Relaxed structures from a DFT study of the etch step (*N)(*O)2SiF + HF(g) → (*N)(*O)SiF2 + *OH (HF breaking the Si-O back bond) on amorphous Si2N2O with 1.7 NH2, 3.4 OH and 3.4 NH per nm²

They can include metastable forms, forms that only their symmetry keeps from distorting, and reference structures, such as a clean host or a free molecule. Many lattices were held, and may come from another functional. Learned potentials proposed many of the starting structures, and made any amorphous part.

A slab (2 F, 23 H, 37 N, 18 O and 35 Si atoms), relaxed in r2SCAN+rVV10 with the first 43 atoms held:
115
Lattice="10.922 0 0 0.0679 10.7905 0 0 0 27.5" pbc="T T F"
H 0.708 9.594 6
H 10.115 7.177 6.79
N 0.896 10.101 6.853
H 7.609 5.787 6.981
H 4.85 7.588 7.139
H 3.106 3.447 7.18
H 0.412 4.178 7.151
H 6.426 8.573 7.28
H 3.903 5.499 7.486
H 7.761 3.693 7.649
O 9.733 1.228 7.785
H 4.053 0.94 7.923
N 7.094 8.241 7.956
Si 10.594 10.637 7.956
N 2.712 3.195 8.079
Si 4.576 6.609 8.206
Si 7.427 6.565 8.23
Si 10.137 7.73 8.165
N 9.49 9.339 8.226
N 7.232 0.273 8.261
Si 1.631 9.395 8.302
H 3.095 9.39 8.338
N 7.762 3.069 8.437
Si 1.142 3.917 8.402
H 6.286 0.528 8.525
Si 8.35 1.501 8.583
N 0.922 7.84 8.628
Si 3.59 1.934 8.909
Si 7.85 9.495 8.861
N 6.018 6.035 9.082
N 8.939 6.819 9.06
N 0.775 10.541 9.269
N 3.588 7.161 9.469
O 0.424 2.97 9.571
N 1.164 5.246 9.554
Si 1.85 6.815 9.665
O 4.874 2.335 9.835
O 2.588 1.441 10.069
Si 8.107 3.356 10.133
N 8.503 1.684 10.305
N 9.365 4.446 10.44
Si 9.002 6.091 10.548
Si 0.161 4.258 10.594
Si 1.452 0.443 10.611
N 7.668 9.66 10.618
Si 6.162 5.468 10.728
N 6.69 3.831 10.952
Si 3.831 7.175 11.187
Si 7.778 0.537 11.257
Si 5.569 2.573 11.284
O 10.336 6.61 11.287
N 2.1 7.258 11.345
O 2.444 10.036 11.273
N 7.522 6.311 11.385
O 4.793 5.888 11.496
N 0.417 1.036 11.889
N 6.273 1.114 11.957
O 4.398 8.371 12.135
Si 1.798 8.781 12.068
N 0.128 9.11 12.086
O 4.607 3.381 12.294
N 0.407 4.01 12.328
Si 7.968 9.214 12.331
Si 10.422 7.636 12.555
N 8.795 10.739 12.557
Si 10.467 10.614 12.707
Si 0.824 2.407 12.874
Si 7.992 6.416 13.029
N 8.823 7.912 12.974
N 2.459 2.216 13.26
Si 5.914 0.172 13.414
N 6.643 9.346 13.428
Si 3.646 3.387 13.565
Si 10.738 5.069 13.713
N 0.363 6.734 13.697
N 2.308 8.674 13.714
Si 3.981 8.971 13.652
N 4.317 10.681 13.706
N 8.973 5.156 13.757
O 3.138 4.821 14.085
O 0.043 2.13 14.304
N 6.857 6.456 14.282
O 10.717 10.477 14.334
Si 3.251 1.119 14.351
O 6.564 1.057 14.674
Si 6.445 8.105 14.717
N 4.328 2.436 14.844
Si 1.369 7.669 14.776
O 6.722 3.774 14.914
N 4.773 8.222 14.946
Si 7.711 5.075 14.991
H 8.001 1.2 15.233
N 0.586 4.576 15.163
Si 0.396 0.849 15.27
Si 5.936 2.43 15.337
H 4.241 7.483 15.406
N 2.082 0.624 15.461
Si 2.228 5.011 15.467
H 10.781 9.101 15.529
H 0.304 3.69 15.557
F 8.61 1.713 15.777
N 2.35 6.677 15.775
O 0.486 8.46 15.895
O 7.361 8.537 15.996
H 2.389 10.744 16.184
H 3.289 3.358 16.506
H 7.752 7.804 16.488
N 8.28 5.3 16.569
O 2.798 4.162 16.723
H 9.258 5.532 16.689
O 10.778 0.863 16.785
H 2.219 6.92 16.753
H 9.824 0.982 16.866
F 6.043 2.284 16.909
H 7.958 4.698 17.314

A slab (2 F, 23 H, 37 N, 18 O and 35 Si atoms), relaxed in r2SCAN+rVV10 with the first 43 atoms held:
115
Lattice="10.922 0 0 0.0679 10.7905 0 0 0 27.5" pbc="T T F"
H 0.708 9.594 6
H 10.115 7.177 6.79
N 0.896 10.101 6.853
H 7.609 5.787 6.981
H 4.85 7.588 7.139
H 3.106 3.447 7.18
H 0.412 4.178 7.151
H 6.426 8.573 7.28
H 3.903 5.499 7.486
H 7.761 3.693 7.649
O 9.733 1.228 7.785
H 4.053 0.94 7.923
N 7.094 8.241 7.956
Si 10.594 10.637 7.956
N 2.712 3.195 8.079
Si 4.576 6.609 8.206
Si 7.427 6.565 8.23
Si 10.137 7.73 8.165
N 9.49 9.339 8.226
N 7.232 0.273 8.261
Si 1.631 9.395 8.302
H 3.095 9.39 8.338
N 7.762 3.069 8.437
Si 1.142 3.917 8.402
H 6.286 0.528 8.525
Si 8.35 1.501 8.583
N 0.922 7.84 8.628
Si 3.59 1.934 8.909
Si 7.85 9.495 8.861
N 6.018 6.035 9.082
N 8.939 6.819 9.06
N 0.775 10.541 9.269
N 3.588 7.161 9.469
O 0.424 2.97 9.571
N 1.164 5.246 9.554
Si 1.85 6.815 9.665
O 4.874 2.335 9.835
O 2.588 1.441 10.069
Si 8.107 3.356 10.133
N 8.503 1.684 10.305
N 9.365 4.446 10.44
Si 9.002 6.091 10.548
Si 0.161 4.258 10.594
Si 1.458 0.44 10.609
N 7.649 9.663 10.607
Si 6.16 5.466 10.727
N 6.684 3.83 10.955
Si 3.831 7.179 11.186
Si 7.768 0.541 11.261
Si 5.555 2.578 11.298
O 10.341 6.605 11.284
N 2.101 7.256 11.346
O 2.452 10.034 11.266
N 7.521 6.31 11.382
O 4.798 5.898 11.501
N 0.44 1.042 11.893
N 6.265 1.121 11.979
O 4.378 8.383 12.132
Si 1.808 8.781 12.066
N 0.136 9.11 12.075
O 4.582 3.392 12.3
N 0.436 4.011 12.321
Si 7.962 9.199 12.306
Si 10.428 7.639 12.545
N 8.802 10.717 12.533
Si 10.47 10.614 12.686
Si 0.858 2.411 12.879
Si 8 6.407 13.022
N 8.827 7.907 12.963
N 2.478 2.217 13.344
Si 5.924 0.156 13.425
N 6.615 9.297 13.374
Si 3.683 3.377 13.623
Si 10.756 5.077 13.69
N 9 5.164 13.741
N 0.378 6.739 13.685
N 2.307 8.682 13.718
Si 3.982 8.973 13.659
N 4.323 10.678 13.759
O 3.178 4.799 14.195
O 0.018 2.145 14.283
N 6.877 6.436 14.29
O 10.731 10.481 14.316
Si 3.288 1.13 14.441
O 6.717 0.908 14.666
Si 6.443 8.085 14.679
Si 1.371 7.674 14.77
N 4.431 2.417 14.861
N 4.776 8.191 14.935
O 6.933 3.725 15.038
Si 7.8 5.111 15.023
Si 0.377 0.871 15.244
N 0.559 4.585 15.156
H 7.041 0.288 15.332
H 4.245 7.454 15.399
N 2.057 0.657 15.525
H 0.282 3.692 15.536
Si 2.183 5.009 15.516
H 10.784 9.113 15.472
Si 5.751 2.908 15.788
N 2.334 6.686 15.791
O 0.465 8.469 15.874
O 7.36 8.594 15.941
H 2.332 10.77 16.251
H 7.84 7.897 16.407
N 8.434 5.48 16.555
H 9.432 5.643 16.618
H 9.623 0.845 16.728
O 10.577 0.95 16.689
O 2.529 4.118 16.817
F 5.193 4.087 16.77
H 2.162 6.934 16.761
F 6.263 1.921 16.921
H 3.462 4.047 17.061
H 8.088 5.02 17.385

A slab (2 F, 23 H, 37 N, 18 O and 35 Si atoms), relaxed in r2SCAN+rVV10 with the first 43 atoms held:
115
Lattice="10.922 0 0 0.0679 10.7905 0 0 0 27.5" pbc="T T F"
H 0.708 9.594 6
H 10.115 7.177 6.79
N 0.896 10.101 6.853
H 7.609 5.787 6.981
H 4.85 7.588 7.139
H 3.106 3.447 7.18
H 0.412 4.178 7.151
H 6.426 8.573 7.28
H 3.903 5.499 7.486
H 7.761 3.693 7.649
O 9.733 1.228 7.785
H 4.053 0.94 7.923
N 7.094 8.241 7.956
Si 10.594 10.637 7.956
N 2.712 3.195 8.079
Si 4.576 6.609 8.206
Si 7.427 6.565 8.23
Si 10.137 7.73 8.165
N 9.49 9.339 8.226
N 7.232 0.273 8.261
Si 1.631 9.395 8.302
H 3.095 9.39 8.338
N 7.762 3.069 8.437
Si 1.142 3.917 8.402
H 6.286 0.528 8.525
Si 8.35 1.501 8.583
N 0.922 7.84 8.628
Si 3.59 1.934 8.909
Si 7.85 9.495 8.861
N 6.018 6.035 9.082
N 8.939 6.819 9.06
N 0.775 10.541 9.269
N 3.588 7.161 9.469
O 0.424 2.97 9.571
N 1.164 5.246 9.554
Si 1.85 6.815 9.665
O 4.874 2.335 9.835
O 2.588 1.441 10.069
Si 8.107 3.356 10.133
N 8.503 1.684 10.305
N 9.365 4.446 10.44
Si 9.002 6.091 10.548
Si 0.161 4.258 10.594
Si 1.455 0.443 10.609
N 7.656 9.658 10.613
Si 6.161 5.465 10.729
N 6.687 3.827 10.956
Si 3.831 7.176 11.189
Si 7.771 0.537 11.257
Si 5.566 2.565 11.289
O 10.334 6.605 11.293
N 2.101 7.256 11.346
O 2.449 10.036 11.27
N 7.525 6.304 11.393
O 4.794 5.888 11.498
N 0.425 1.045 11.879
N 6.266 1.108 11.965
O 4.389 8.372 12.144
Si 1.798 8.781 12.063
N 0.127 9.107 12.055
O 4.601 3.359 12.307
N 0.414 4.023 12.322
Si 7.963 9.214 12.323
N 8.8 10.73 12.54
Si 10.425 7.642 12.55
Si 10.471 10.613 12.681
Si 0.813 2.418 12.876
Si 8.006 6.418 13.032
N 8.824 7.915 12.977
N 2.438 2.23 13.316
Si 5.909 0.175 13.439
N 6.629 9.336 13.412
Si 3.66 3.374 13.595
Si 10.762 5.07 13.717
N 0.363 6.743 13.698
N 2.298 8.681 13.715
Si 3.97 8.979 13.658
N 4.298 10.688 13.742
N 8.986 5.161 13.787
O 3.186 4.828 14.101
O 10.87 2.146 14.257
N 6.851 6.443 14.279
O 10.753 10.452 14.295
Si 3.22 1.124 14.406
O 6.591 1.002 14.696
Si 6.435 8.097 14.694
Si 1.367 7.676 14.78
N 4.348 2.421 14.877
O 6.794 3.703 14.905
N 4.77 8.219 14.95
Si 7.69 5.057 14.96
N 0.648 4.557 15.13
Si 0.295 0.88 15.237
Si 5.982 2.362 15.333
H 4.231 7.487 15.413
N 1.996 0.692 15.51
Si 2.265 5.024 15.471
H 10.767 9.087 15.543
H 0.248 3.845 15.726
N 2.366 6.696 15.776
O 0.488 8.463 15.908
O 7.397 8.406 15.983
H 2.201 0.023 16.246
H 7.484 9.326 16.254
H 3.302 3.381 16.533
O 10.393 0.863 16.613
N 8.237 5.205 16.604
O 2.848 4.209 16.745
H 8.682 6.104 16.787
H 2.224 6.931 16.754
F 6.132 2.261 16.91
H 10.125 1.716 16.997
H 9.208 4.123 16.996
F 9.86 3.4 17.278
H 7.494 5.086 17.29

A slab (2 F, 23 H, 37 N, 18 O and 35 Si atoms), relaxed in r2SCAN+rVV10 with the first 43 atoms held:
115
Lattice="10.922 0 0 0.0679 10.7905 0 0 0 27.5" pbc="T T F"
H 0.708 9.594 6
H 10.115 7.177 6.79
N 0.896 10.101 6.853
H 7.609 5.787 6.981
H 4.85 7.588 7.139
H 3.106 3.447 7.18
H 0.412 4.178 7.151
H 6.426 8.573 7.28
H 3.903 5.499 7.486
H 7.761 3.693 7.649
O 9.733 1.228 7.785
H 4.053 0.94 7.923
N 7.094 8.241 7.956
Si 10.594 10.637 7.956
N 2.712 3.195 8.079
Si 4.576 6.609 8.206
Si 7.427 6.565 8.23
Si 10.137 7.73 8.165
N 9.49 9.339 8.226
N 7.232 0.273 8.261
Si 1.631 9.395 8.302
H 3.095 9.39 8.338
N 7.762 3.069 8.437
Si 1.142 3.917 8.402
H 6.286 0.528 8.525
Si 8.35 1.501 8.583
N 0.922 7.84 8.628
Si 3.59 1.934 8.909
Si 7.85 9.495 8.861
N 6.018 6.035 9.082
N 8.939 6.819 9.06
N 0.775 10.541 9.269
N 3.588 7.161 9.469
O 0.424 2.97 9.571
N 1.164 5.246 9.554
Si 1.85 6.815 9.665
O 4.874 2.335 9.835
O 2.588 1.441 10.069
Si 8.107 3.356 10.133
N 8.503 1.684 10.305
N 9.365 4.446 10.44
Si 9.002 6.091 10.548
Si 0.161 4.258 10.594
Si 1.453 0.442 10.61
N 7.657 9.662 10.618
Si 6.162 5.467 10.729
N 6.688 3.828 10.956
Si 3.832 7.177 11.188
Si 7.775 0.537 11.261
Si 5.565 2.572 11.286
O 10.335 6.613 11.288
N 2.102 7.26 11.346
O 2.445 10.037 11.275
N 7.523 6.308 11.382
O 4.794 5.889 11.496
N 0.42 1.041 11.882
N 6.268 1.115 11.977
O 4.396 8.371 12.143
Si 1.797 8.781 12.07
N 0.126 9.11 12.082
O 4.586 3.373 12.283
N 0.414 4.024 12.32
Si 7.964 9.209 12.33
Si 10.42 7.637 12.558
N 8.794 10.733 12.553
Si 10.467 10.616 12.697
Si 0.812 2.421 12.865
Si 7.998 6.406 13.026
N 8.819 7.909 12.975
N 2.441 2.226 13.294
Si 5.903 0.154 13.42
N 6.64 9.333 13.436
Si 3.648 3.385 13.57
Si 10.743 5.072 13.722
N 0.366 6.74 13.7
N 2.303 8.677 13.718
Si 3.976 8.964 13.662
N 4.304 10.679 13.736
N 8.983 5.163 13.765
O 3.168 4.826 14.098
N 6.832 6.418 14.249
O 10.893 2.148 14.259
O 10.725 10.48 14.323
Si 3.231 1.124 14.378
O 6.589 1.002 14.709
Si 6.438 8.055 14.714
N 4.355 2.424 14.837
O 6.813 3.687 14.795
Si 1.369 7.671 14.783
Si 7.697 5.058 14.979
N 4.771 8.21 14.954
N 0.627 4.555 15.138
Si 0.341 0.894 15.246
Si 5.972 2.416 15.298
H 4.229 7.485 15.426
N 2.032 0.689 15.497
Si 2.247 5.015 15.472
H 10.787 9.104 15.522
H 7.543 0.412 15.659
H 0.258 3.778 15.664
N 2.357 6.683 15.781
O 0.501 8.481 15.901
O 7.388 8.292 16.008
H 2.238 0.003 16.217
H 7.601 9.188 16.308
F 8.083 0.049 16.398
H 3.283 3.36 16.537
N 8.16 5.147 16.586
O 10.581 0.996 16.694
O 2.823 4.185 16.739
H 9.645 0.746 16.751
H 2.214 6.919 16.759
F 6.149 2.318 16.87
H 8.531 6.004 16.969
H 7.778 4.535 17.289

A slab (2 F, 23 H, 37 N, 18 O and 35 Si atoms), relaxed in r2SCAN+rVV10 with the first 43 atoms held:
115
Lattice="10.922 0 0 0.0679 10.7905 0 0 0 27.5" pbc="T T F"
H 0.708 9.594 6
H 10.115 7.177 6.79
N 0.896 10.101 6.853
H 7.609 5.787 6.981
H 4.85 7.588 7.139
H 3.106 3.447 7.18
H 0.412 4.178 7.151
H 6.426 8.573 7.28
H 3.903 5.499 7.486
H 7.761 3.693 7.649
O 9.733 1.228 7.785
H 4.053 0.94 7.923
N 7.094 8.241 7.956
Si 10.594 10.637 7.956
N 2.712 3.195 8.079
Si 4.576 6.609 8.206
Si 7.427 6.565 8.23
Si 10.137 7.73 8.165
N 9.49 9.339 8.226
N 7.232 0.273 8.261
Si 1.631 9.395 8.302
H 3.095 9.39 8.338
N 7.762 3.069 8.437
Si 1.142 3.917 8.402
H 6.286 0.528 8.525
Si 8.35 1.501 8.583
N 0.922 7.84 8.628
Si 3.59 1.934 8.909
Si 7.85 9.495 8.861
N 6.018 6.035 9.082
N 8.939 6.819 9.06
N 0.775 10.541 9.269
N 3.588 7.161 9.469
O 0.424 2.97 9.571
N 1.164 5.246 9.554
Si 1.85 6.815 9.665
O 4.874 2.335 9.835
O 2.588 1.441 10.069
Si 8.107 3.356 10.133
N 8.503 1.684 10.305
N 9.365 4.446 10.44
Si 9.002 6.091 10.548
Si 0.161 4.258 10.594
Si 1.453 0.443 10.608
N 7.655 9.664 10.618
Si 6.161 5.467 10.728
N 6.688 3.829 10.955
Si 3.832 7.181 11.187
Si 7.772 0.541 11.265
Si 5.565 2.571 11.29
O 10.336 6.611 11.288
N 2.101 7.26 11.346
O 2.444 10.038 11.273
N 7.522 6.309 11.383
O 4.796 5.896 11.499
N 0.419 1.041 11.88
N 6.275 1.123 11.993
O 4.392 8.382 12.133
Si 1.797 8.783 12.068
N 0.126 9.111 12.081
O 4.587 3.382 12.28
N 0.422 4.021 12.319
Si 7.961 9.212 12.331
Si 10.42 7.64 12.555
N 8.795 10.733 12.552
Si 10.467 10.617 12.697
Si 0.822 2.415 12.861
Si 7.999 6.408 13.024
N 8.819 7.91 12.974
N 2.448 2.223 13.291
N 6.637 9.333 13.433
Si 5.922 0.169 13.457
Si 3.654 3.385 13.571
Si 10.755 5.073 13.706
N 8.993 5.157 13.747
N 0.368 6.741 13.696
N 2.303 8.684 13.715
Si 3.978 8.973 13.654
N 4.313 10.682 13.744
O 3.159 4.823 14.096
O 10.907 2.154 14.261
N 6.856 6.421 14.271
O 10.73 10.485 14.323
Si 3.241 1.127 14.382
O 6.594 0.998 14.75
Si 6.434 8.069 14.705
N 4.362 2.43 14.835
Si 1.368 7.677 14.777
O 6.804 3.713 14.882
N 4.765 8.192 14.931
Si 7.737 5.054 14.976
N 0.604 4.574 15.155
Si 0.347 0.894 15.251
Si 5.975 2.404 15.333
H 4.222 7.465 15.397
N 2.038 0.694 15.498
Si 2.241 5.017 15.469
H 10.786 9.115 15.517
H 0.317 3.695 15.559
N 2.349 6.685 15.777
O 0.483 8.472 15.893
H 7.573 0.303 16.034
O 7.334 8.504 15.988
H 2.252 0.039 16.244
H 3.312 3.376 16.523
H 7.76 7.794 16.483
N 8.302 5.274 16.556
O 10.597 1.005 16.696
O 2.809 4.176 16.731
H 9.277 5.507 16.69
F 8.063 0.326 16.843
H 9.651 0.786 16.794
H 2.224 6.928 16.755
F 6.071 2.334 16.911
H 7.95 4.711 17.317

A slab (2 F, 23 H, 37 N, 18 O and 35 Si atoms), relaxed in r2SCAN+rVV10 with the first 43 atoms held:
115
Lattice="10.922 0 0 0.0679 10.7905 0 0 0 27.5" pbc="T T F"
H 0.708 9.594 6
H 10.115 7.177 6.79
N 0.896 10.101 6.853
H 7.609 5.787 6.981
H 4.85 7.588 7.139
H 3.106 3.447 7.18
H 0.412 4.178 7.151
H 6.426 8.573 7.28
H 3.903 5.499 7.486
H 7.761 3.693 7.649
O 9.733 1.228 7.785
H 4.053 0.94 7.923
N 7.094 8.241 7.956
Si 10.594 10.637 7.956
N 2.712 3.195 8.079
Si 4.576 6.609 8.206
Si 7.427 6.565 8.23
Si 10.137 7.73 8.165
N 9.49 9.339 8.226
N 7.232 0.273 8.261
Si 1.631 9.395 8.302
H 3.095 9.39 8.338
N 7.762 3.069 8.437
Si 1.142 3.917 8.402
H 6.286 0.528 8.525
Si 8.35 1.501 8.583
N 0.922 7.84 8.628
Si 3.59 1.934 8.909
Si 7.85 9.495 8.861
N 6.018 6.035 9.082
N 8.939 6.819 9.06
N 0.775 10.541 9.269
N 3.588 7.161 9.469
O 0.424 2.97 9.571
N 1.164 5.246 9.554
Si 1.85 6.815 9.665
O 4.874 2.335 9.835
O 2.588 1.441 10.069
Si 8.107 3.356 10.133
N 8.503 1.684 10.305
N 9.365 4.446 10.44
Si 9.002 6.091 10.548
Si 0.161 4.258 10.594
Si 1.456 0.441 10.608
N 7.652 9.655 10.613
Si 6.16 5.465 10.727
N 6.686 3.827 10.955
Si 3.834 7.179 11.189
Si 7.767 0.533 11.251
Si 5.568 2.564 11.288
O 10.337 6.604 11.291
N 2.104 7.257 11.348
O 2.449 10.037 11.272
N 7.521 6.305 11.383
O 4.793 5.889 11.497
N 0.428 1.042 11.883
N 6.265 1.104 11.959
O 4.393 8.378 12.141
Si 1.802 8.781 12.067
N 0.13 9.105 12.066
O 4.605 3.36 12.309
N 0.416 4.018 12.324
Si 7.958 9.211 12.329
N 8.798 10.73 12.535
Si 10.419 7.64 12.551
Si 10.465 10.611 12.675
Si 0.823 2.415 12.87
Si 7.989 6.407 13.027
N 8.817 7.908 12.97
N 2.447 2.228 13.32
Si 5.928 0.184 13.448
N 6.638 9.345 13.434
Si 3.66 3.384 13.593
Si 10.745 5.077 13.711
N 0.364 6.745 13.7
N 2.307 8.686 13.717
Si 3.985 8.981 13.662
N 8.982 5.159 13.764
N 4.316 10.695 13.758
O 3.163 4.828 14.1
O 10.903 2.143 14.271
N 6.845 6.44 14.271
O 10.731 10.463 14.299
Si 3.24 1.13 14.411
O 6.619 1.064 14.666
Si 6.447 8.095 14.718
Si 1.371 7.679 14.777
N 4.354 2.444 14.885
O 6.8 3.761 15.03
Si 7.742 5.109 15.022
N 4.775 8.218 14.951
Si 0.333 0.865 15.233
N 0.602 4.577 15.155
Si 5.989 2.396 15.327
H 4.243 7.481 15.412
N 2.02 0.686 15.519
Si 2.239 5.021 15.47
H 10.762 9.084 15.518
H 0.319 3.696 15.557
N 2.349 6.688 15.779
O 0.49 8.476 15.898
O 7.368 8.482 16.007
H 2.231 0 16.238
H 7.789 7.719 16.432
H 3.33 3.389 16.49
N 8.351 5.448 16.561
H 9.581 0.705 16.698
O 10.517 0.926 16.668
O 2.804 4.167 16.726
H 9.347 5.603 16.653
H 2.221 6.93 16.757
F 6.095 2.184 16.921
H 7.946 5.038 17.396
H 6.45 3.328 18.115
F 6.741 4.068 18.607
